First-principles data

formula & symmetry & system & method & remark & result \\
\hline
molybdenum phosphide MoP & P-6m2, no. 187 & interstitial beryllium atom & r2SCAN meta-GGA & not checked against measurements & solution energy (against bulk Be) 1.25 eV \\
tantalum nitride TaN & P-6m2, no. 187 & antimony incorporated on the nitrogen sublattice & PBEsol on r2SCAN geometries & not checked against measurements & solution energy (against bulk Sb and N2) 11.05 eV \\
amorphous phase of MgAl$_2$O$_4$ & - & one Ar atom, site of lowest insertion energy in one supercell, nearest atom of the unperturbed glass 2.15 Å from its center, tightest contact Ar–O 2.59 Å & rev-vdW-DF2 on r2SCAN+rVV10 geometries & not checked against measurements; a learned potential made the glass; bonds of the glass change & solution energy (from the free gas, negative if bound) 2.09 eV \\
Ta4N3 & I4/mmm & interstitial Al, vacancy-ordered rock-salt structure & r2SCAN meta-GGA & not checked against measurements; the ideal crystal is unstable in this method & solution energy (against bulk Al) 6.03 eV \\
interstitial Ge in amorphous SiBCN containing 8% H & - & q = +2 e, Fermi level in mid-gap, arithmetic mean over the global-minimum sites of the cells & PBEsol on r2SCAN geometries & not checked against measurements; the glass is a bond-switching model; the guest binds to a flaw of the glass in some cells; the glass settled further in some cells; this method may prefer other sites & solution energy (against bulk Ge) 0.96 eV; solution energy (against a free Ge atom) -3.19 eV \\
iridium silicide IrSi & Pnma, no. 62 & magnesium incorporated on the silicon sublattice, element-rich limits at μ$_i$ = μ$_i$(pure element) or where a vacancy formation energy reaches zero, other compounds neglected & PBEsol on r2SCAN geometries & not checked against measurements & solution energy (Ir-rich, Mg from bulk Mg) 0.22 eV; solution energy (Si-rich, Mg from bulk Mg) 1.68 eV \\
niobium carbide NbC & Fm-3m, no. 225 & V_Nb–F complex, V_Nb-trapped F, 5 Nb/7 C coordination, host C relaxed away from lattice sites, V_Nb formation counted, referenced to F$_2$(g) and pure Nb & r2SCAN+rVV10 on rescaled r2SCAN geometries & not checked against measurements; the defect's cell may have distorted, which slightly raises its energy & solution energy (without zero-point energy) 2.36 eV; solution energy (with zero-point energy from r2SCAN) 2.38 eV \\
Ir_i in amorphous TiO$_2$ & - & q = +3 e, Fermi level in mid-gap, arithmetic mean over the global-minimum sites of the cells & PBEsol on r2SCAN geometries & not checked against measurements; a learned potential made the glass & solution energy (against bulk Ir) 0.40 eV; solution energy (against a free Ir atom) -7.98 eV \\
Y_i in amorphous Ta$_{50}$N$_{32}$O$_{18}$ & - & inserted into the largest voids, then relaxed, average over sites & r2SCAN meta-GGA & not checked against measurements; a learned potential made the glass & solution energy (against bulk Y) -2.45 eV \\
Ta4N5 & I4/m & Os on Ta's site, rich limits set by the pure elements or spontaneous vacancies, ignoring other compounds & optB86b-vdW on r2SCAN geometries & not checked against measurements & solution energy (Ta-rich, Os from bulk Os) 4.68 eV; solution energy (N-rich, Os from bulk Os) 2.12 eV \\
Pt_i in amorphous HfO$_2$ & - & q = +4 e, Fermi level in mid-gap, arithmetic mean over the global-minimum sites of the cells & PBEsol on r2SCAN geometries & not checked against measurements; a learned potential made the glass; the glass settled further in some cells & solution energy (against bulk Pt) 5.51 eV; solution energy (against a free Pt atom) -0.91 eV \\
HfB2 & P6/mmm & Re on Hf's site & PBEsol on r2SCAN geometries & not checked against measurements; may not be converged with the cell's size & solution energy (against bulk Re and bulk Hf) 4.02 eV \\
niobium silicide NbSi$_2$ & P6$_2$22, no. 180 & interstitial cobalt atom & r2SCAN meta-GGA & not checked against measurements & solution energy (against bulk Co) 1.14 eV \\
iridium oxide IrO$_2$ & P4$_2$/mnm, no. 136 & cobalt incorporated on the iridium sublattice & r2SCAN meta-GGA & not checked against measurements & solution energy (against bulk Co and bulk Ir) -0.70 eV \\
an extra In atom in amorphous Ta3N5 & - & charge +1, Fermi level at mid-gap, mean over cells' lowest sites & HSE06 on r2SCAN geometries & not checked against measurements; a learned potential made the glass; charge or spin leaves the guest in some cells & solution energy (against a free In atom) -2.61 eV \\
titanium silicide TiSi$_2$ & Cmcm, no. 63 & interstitial ruthenium atom & r2SCAN meta-GGA & not checked against measurements & solution energy (against bulk Ru) 0.79 eV \\
Rh-Al compound RhAl & Pm-3m, no. 221 & V_Al–Ar complex, Ar neighbors: 8 Rh + 6 Al, incl. vacancy formation energy, μ(Ar) from Ar(g), μ(Al) from elemental Al & r2SCAN+rVV10 on rescaled r2SCAN geometries & not checked against measurements & solution energy (without zero-point energy) 8.26 eV; solution energy (with zero-point energy from r2SCAN) 8.31 eV \\
Au-Al compound AuAl$_2$ & Fm-3m, no. 225 & tin incorporated on the aluminum sublattice & RPBE on r2SCAN geometries & not checked against measurements & solution energy (against bulk Sn and bulk Al) 0.86 eV \\
excess Ag atom dissolved in methylated organosilicate (SiCOH), one –CH3 per Si & - & q = -1 e, Fermi level in mid-gap, arithmetic mean over the global-minimum sites of the cells & r2SCAN meta-GGA & not checked against measurements; the glass is a bond-switching model & solution energy (against bulk Ag) 3.82 eV; solution energy (against a free Ag atom) 0.95 eV \\
niobium nitride Nb$_4$N$_3$ & I4/mmm, no. 139 & platinum incorporated on the nitrogen sublattice, most favorable crystallographically distinct site, rich conditions limited only by the pure elements or spontaneous vacancies, no other intermetallics or compounds included & PBEsol on r2SCAN geometries & not checked against measurements & solution energy (Nb-rich, Pt from bulk Pt) 4.12 eV; solution energy (N-rich, Pt from bulk Pt) 6.84 eV \\
Na_i in amorphous GeSe & - & q = +1 e, Fermi level in mid-gap, arithmetic mean over the global-minimum sites of the cells & DD-PBE0 on r2SCAN geometries & not checked against measurements; a learned potential made the glass & solution energy (against a free Na atom) -2.64 eV \\
amorphous phase of TiSi$_2$O$_6$ & - & one triplet O2 molecule, energetically preferred site in one glass model, centered 2.97 Å from the nearest atom of the unperturbed network, closest approach O–O at 2.94 Å & r2SCAN+rVV10 & not checked against measurements; a learned potential made the glass; the search can miss sites where the gas takes an electron or reacts & solution energy (from the free gas, negative if bound) -0.32 eV; zero-point correction to the solution energy 0.02 eV \\
BSG oxide with a 4:15 B-to-Si atomic ratio (simulation cell Si$_{30}$B$_8$O$_{72}$) & - & one CO2 molecule, site of lowest insertion energy in one supercell, nearest atom of the unperturbed glass 2.8 Å from its center, tightest contact C–O 2.84 Å & PBE0-D3(BJ) on r2SCAN+rVV10 geometries & not checked against measurements; the glass is a bond-switching model & solution energy (from the free gas, negative if bound) -0.45 eV \\
Mo3Al & Pm-3n & Re on Al's site, rich limits set by the pure elements or spontaneous vacancies, ignoring other compounds & r2SCAN meta-GGA & not checked against measurements & solution energy (Mo-rich, Re from bulk Re) 0.64 eV; solution energy (Al-rich, Re from bulk Re) 1.66 eV \\
hafnium nitride HfN & Fm-3m, no. 225 & calcium incorporated on the hafnium sublattice & PBEsol on r2SCAN geometries & not checked against measurements & solution energy (against bulk Ca and bulk Hf) 0.63 eV \\
vanadium nitride VN & P-6m2, no. 187 & interstitial germanium atom & RPBE on r2SCAN geometries & not checked against measurements; it pushes an atom of N off its site & solution energy (against bulk Ge) 11.21 eV \\
an extra Pb atom in hydrogenated amorphous silicon nitride (SiN:H) with 20% H & - & charge +4, Fermi level at mid-gap, mean over cells' lowest sites & HSE06 on r2SCAN geometries & not checked against measurements; the glass is a bond-switching model; the guest binds to a flaw of the glass in some cells & solution energy (against a free Pb atom) 4.01 eV \\
W_i in amorphous HfO$_2$ & - & q = +3 e, Fermi level in mid-gap, arithmetic mean over the global-minimum sites of the cells & DD-PBE0 on r2SCAN geometries & not checked against measurements; a learned potential made the glass & solution energy (against a free W atom) -6.10 eV \\
interstitial W in a-SiCN:H with 39 at.% H & - & q = +2 e, Fermi level in mid-gap, arithmetic mean over the global-minimum sites of the cells & r2SCAN+rVV10 on r2SCAN geometries & not checked against measurements; the glass is a bond-switching model; the glass settled further in some cells & solution energy (against bulk W) 5.91 eV; solution energy (against a free W atom) -2.44 eV \\
NbB2 & P6/mmm & In on B's site & RPBE on r2SCAN geometries & not checked against measurements & solution energy (against bulk In and bulk B) 7.64 eV \\
Pt_i in amorphous Ta$_{50}$N$_{32}$O$_{18}$ & - & inserted into the largest voids, then relaxed, average over sites & PBEsol on r2SCAN geometries & not checked against measurements; a learned potential made the glass; the glass settled further at some sites & solution energy (against bulk Pt) 0.18 eV \\
nickel silicide Ni$_3$Si & Pm-3m, no. 221 & interstitial molybdenum atom & optB86b-vdW on r2SCAN geometries & not checked against measurements; it pushes an atom of Ni off its site & solution energy (against bulk Mo) 4.49 eV \\